Computed values

Task: estimate the r²SCAN+rVV10 result for the reaction RuCpEt(CO)2 → Ru(C5H5)Et(CO)* + CO (RuCpEt(CO)2 = dicarbonyl(cyclopentadienyl)(ethyl)ruthenium) on H/Si(100)-(2×1) at one H per dimer atom (supercell area of 1.18 nm²) (remark: not checked against measurements).
Answer: final-state energy with products adsorbed, relative to reactants at infinite separation 0.28 eV, reaction energy from the separated reactants to the separated products 0.43 eV and gaseous product desorption energy 0.14 eV